Computed values

1. O impurity in the Σ7 (0001) twist GB of hcp Ru, 1 solute atom per 1.33 nm²: GGA-PBEsol (remark: only its sign in r2SCAN was checked against measurements) Rice-Wang change in the work of separation per solute atom (negative if embrittling) (solute at its most stable site on either fracture surface) -3.12 eV
2. P at the Σ11 (332)[1-10] symmetric tilt grain boundary in bcc Mo, one solute atom per 0.93 nm²: GGA-PBEsol (remark: only its sign in r2SCAN was checked against measurements) Rice-Wang change in the work of separation per solute atom (negative if embrittling) (solute at its most stable site on either fracture surface) -1.23 eV
3. θ-CuAl2 (101)[010] symmetric tilt grain boundary containing interstitial N, 1 solute atom per 0.92 nm²: GGA-PBEsol (remark: not checked against measurements; a lower structure of the clean boundary exists) Rice-Wang change in the work of separation per solute atom (negative if embrittling) (solute at its most stable site on either fracture surface) 0.51 eV
4. S at the Σ3 (112)[1-10] symmetric tilt grain boundary in fcc Cu, one solute atom per 0.63 nm²: GGA-PBEsol (remark: only its sign in r2SCAN was checked against measurements) Rice-Wang change in the work of separation per solute atom (negative if embrittling) (solute left where the cleavage finds it) -1.63 eV
5. hydrogen at the Σ3 (111)[1-10] symmetric tilt grain boundary in fcc iridium, 1 solute atom per 0.77 nm²: GGA-PBEsol (remark: only its sign in r2SCAN was checked against measurements) Rice-Wang change in the work of separation per solute atom (negative if embrittling) (solute at its most stable site on either fracture surface) -1.44 eV